Computed values

| compound | space group | system | theory | V/N [Å^3/atom] |
|---|---|---|---|---|
| HgHfF6 | R-3 | - | hybrid DFT (HSE06) | 19.8 |
| Ba2LaBiO6 | R-3 | - | DFT (PBEsol) | 16.8 |
| AlCdPt2In2 | P-4m2 | - | r2SCAN+SOC | 20.6 |
| FrLuSe2 | R-3m | - | hybrid DFT (HSE06) | 32.3 |
| Si2TeS3 | Cm | - | r2SCAN+D4 | 28.1 |
| Y2ZrP3 | I4/mmm | - | DFT (r2SCAN) | 21.2 |
| NbWMo2Si8 | P4/mmm | - | r2SCAN+SOC | 13.7 |
| NbAu | P4/nmm | - | hybrid DFT (HSE06) | 17.6 |
| Ta5V | P4/mmm | [110] axis strained uniaxially by -3% | PET-OMat-S (machine-learned potential) | 17.4 |
| Hf4S5Se3 | Pm | - | BEEF-vdW | 25.5 |
| K4Ca4Bi3As | I4mm | - | DFT (PBEsol) | 38.0 |
| Na2AlGaSe4 | I-42m | - | WC | 22.8 |